First-principles data

polar Pca2₁ Hf$_{0.25}$Zr$_{0.75}$O$_{2}$ containing Ca on 3.12% of cation sites together with compensating O-site vacancies on 1.56% of O sites, all stresses relaxed to zero, one SQS model Zr$_{24}$Hf$_{7}$CaO$_{63}$, homogeneous (not domain-wall) switching with polar and spacer layers swapped | HSE06 on r2SCAN+rVV10 geometries | calculated band gap (at the transition state) 5.33 eV
layered hexagonal ZnO, held flat, with Zr substituted on 2.08% of cation sites and 2.08% of cation sites left vacant for charge compensation, σ = 0, single SQS configuration, Zn$_{46}$ZrO$_{48}$ | PBEsol (remark: the same calculation in HSE06 missed its lab check) | calculated band gap (counting any defect levels) 0.95 eV
untwisted (0°) bilayer of MgBr$_{2}$ atop ZrSe$_{2}$ with the stacking sequence AbC AbC, bottom-up stacking notation, uppercase anions, strained into a commensurate 1×1 cell | rev-vdW-DF2 (remark: not checked against measurements) | calculated band gap 0.49 eV
tetragonal (P42/nmc) ZrO$_{2}$ with N on 3.12% and H on 3.12% of the anion sites, relaxed lattice, Zr$_{32}$O$_{60}$N$_{2}$H$_{2}$ simulation cell | HSE06 on r2SCAN+rVV10 geometries (remark: not checked against measurements) | calculated band gap (counting any defect levels) 4.75 eV
antipolar o-phase (Pbca) of ZrO$_{2}$ in which N replaces 3.12% of the host anions and charge-balancing vacancies take up 1.56% of the O sublattice, pseudomorphic to the polar phase's (111) plane biaxially strained by -2%, adopting its own minimum-energy orientation, Zr$_{32}$O$_{61}$N$_{2}$ cell | LDA (remark: not checked against measurements) | calculated band gap (counting any defect levels) 3.10 eV
monoclinic (P21/c) Hf0.5Zr0.5O2 with Ba on 6.25% of the cation sites and Ta on 12.5% of the cation sites, stress-free, one quasi-random Hf13Zr13Ta4Ba2O64 cell | HSE06 on r2SCAN+rVV10 geometries (remark: not checked against measurements; the monoclinic phase is strongly distorted) | calculated band gap (counting any defect levels) 4.94 eV
layered hexagonal (held flat) ZnO with Li on 16.7% of the cation sites and In on 16.7% of the cation sites, stress-free, one quasi-random Zn32Li8In8O48 cell | HSE06 on r2SCAN+rVV10 geometries (remark: this method missed its lab check) | calculated band gap (counting any defect levels) 1.72 eV
orthorhombic antipolar HfO$_{2}$ (space group No. 61, Pbca) containing gadolinium on 6.25% of its cation sites and charge-balancing oxygen vacancies on 1.56% of its O sites, Hf$_{30}$Gd$_{2}$O$_{63}$ SQS supercell, one configuration, matched to the polar phase's (111) plane at 0% biaxial strain, own lowest-energy orientation | LDA (remark: not checked against measurements; 4f levels left out) | calculated band gap (counting any defect levels) 3.93 eV
nonpolar orthorhombic Pbcn polymorph of HfO$_{2}$ at cation fractions of 6.25% Y and 6.25% Ta, Hf$_{28}$Y$_{2}$Ta$_{2}$O$_{64}$ SQS supercell, one configuration, matched to the polar phase's (001) plane at 0% biaxial strain, own lowest-energy orientation | HSE06 on r2SCAN+rVV10 geometries (remark: not checked against measurements) | calculated band gap (counting any defect levels) 5.82 eV
KTaO$_{3}$ perovskite, (110) film at +2% biaxial strain, space group Cmm2 | PBEsol (remark: not checked against measurements) | calculated band gap 2.09 eV
the 180° domain wall on (110) in polar orthorhombic (Pca21) HfO2, with the tetragonal pattern kept and the polar layers in register | HSE06 on r2SCAN+rVV10 geometries (remark: not checked against measurements) | calculated band gap (with the walls, on the supercell's k-mesh) 6.08 eV | valence band edge relative to a single domain's 0.08 eV | conduction band edge relative to a single domain's 0.03 eV
polar Pca2₁ ZrO$_{2}$ containing La on 6.25% of cation sites together with compensating O-site vacancies on 1.56% of O sites, Zr$_{30}$La$_{2}$O$_{63}$ SQS supercell, one configuration, matched to the polar phase's (001) plane at -1% biaxial strain, own lowest-energy orientation | HSE06 on r2SCAN+rVV10 geometries (remark: not checked against measurements) | calculated band gap (counting any defect levels) 4.94 eV
perovskite SrTiO$_{3}$ with 4 Sr replaced by Ba in a supercell of 8 formula units, one quasi-random cell, (110) film at -2% biaxial strain, space group Ama2 | DD-PBE0 on r2SCAN+rVV10 geometries (remark: not checked against measurements; for one orientation of the dopants) | calculated band gap 3.39 eV
antipolar orthorhombic (Pbca) HfO2 with Lu on 6.25% of the cation sites and compensating vacancies on 1.56% of the O sites, clamped to the polar phase's (111) plane at 0% biaxial strain, in its own lowest orientation, one quasi-random Hf30Lu2O63 cell | r2SCAN+rVV10 (remark: not checked against measurements) | calculated band gap (counting any defect levels) 3.91 eV
bilayer of GaSe-type Ga2SSe (S-Ga-Ga-Se from the bottom) on PtSe2 in AbC AbbA stacking, bottom-up stacking notation, uppercase anions, strained into a commensurate 1×1 cell | HSE06 on r2SCAN+rVV10 geometries (remark: not checked against measurements) | calculated band gap 1.94 eV
a bilayer of GaSe-type In2SSe (Se-In-In-S from the bottom) on GaSe-type In2SSe (S-In-In-Se from the bottom) in AbbA BccB stacking, sites lettered from the bottom, anions in capitals | r2SCAN+rVV10 (remark: not checked against measurements) | calculated band gap 1.65 eV